Task: estimate the HSE06 on r2SCAN geometries result for a Ga atom (bonded to 4 O at 1.82 to 1.88 Å) (the higher in coupling of 2 such) in InGaZnO4 in a low-density amorphous state at 4.75 g/cm³ (defect-free, quenched sample 7) (remark: such values missed their lab check; a learned potential made the glass).
Answer: ⁷¹Ga C_Q 14.3 MHz